Computed values

Task: estimate the rSCAN result for Zn_Mg (4-fold site) in Mg2ScCu (P4mm, no. 99) (dopant: Zn, 25%).
Answer: density of states within about 0.4 eV of the Fermi level 0.543 states/eV per atom

Q: What does HISS+SOC give for Sr2CdPAs (110) (Cmc21, no. 36) (12.6 Å slab)?
A: The ionization potential is 3.18 eV.

Q: What does HSE06 hybrid DFT give for Sc2TiRh5B2 (P4/mbm, no. 127)?
A: The density of states within about 0.4 eV of the Fermi level is 0.180 states/eV per atom.

Task: estimate the rVV10 result for PdTaF6 (C2/m, no. 12) (remark: doubtful: the average over energy may be far from the value at the Fermi level itself, and can even change the other way).
Answer: density of states within about 0.2 eV of the Fermi level 0.793 states/eV per atom

Task: estimate the HSE06 hybrid DFT result for Ag_Y^0 (site 1 of 2) in NaY2AgSe4 (P2/m, no. 10) (32-atom supercell, elemental reference states) (remark: doubtful: it includes the strain energy of another functional's geometry).
Answer: defect formation energy 6.63 eV

Q: What does SCAN+rVV10 give for Ta_Mo in A15 Mo3Ge (1 in every 24 substituted)?
A: The density of states within about 0.4 eV of the Fermi level is 0.473 states/eV per atom.

Task: estimate the DFT (PBEsol) result for V_F^0 (site 2 of 3) in PdGaF6 (P-1, no. 2) (32-atom supercell, elemental reference states).
Answer: defect formation energy 2.42 eV

Task: estimate the AM05 result for Bi substituting for Ge in thortveitite-type In2Ge2O7 (C2/m) (1 in 6) (remark: doubtful: it includes the strain energy of another functional's geometry).
Answer: substitution energy 3.83 eV

Q: What does HSE06 hybrid DFT give for V_O^0 (site 2 of 2) in Rh2MoO6 (P42/mnm, no. 136) (36-atom supercell, elemental reference states) (remark: doubtful: it includes the strain energy of another functional's geometry)?
A: The defect formation energy is 3.12 eV.

Task: estimate the MACE-MPA-0 (machine-learned potential) result for Co3NiAg2Al15 (Cm, no. 8).
Answer: bulk modulus 99 GPa

Task: estimate the r²SCAN+D3(BJ) result for V_Hf^0 (3-fold site) in Hf4GaN2 (P21/m, no. 11) (28-atom supercell).
Answer: density of states within about 0.4 eV of the Fermi level 0.312 states/eV per atom

Q: What does HSE06 hybrid DFT give for Ge_Si in Co7Si (Fm-3m, no. 225) (1 in every 4 substituted)?
A: The density of states within about 0.4 eV of the Fermi level is 0.258 states/eV per atom, the spin polarisation near the Fermi level is 4.87 %, the net spin moment of the cell is 45.6 μB and the largest spin moment on one atom is 1.742 μB.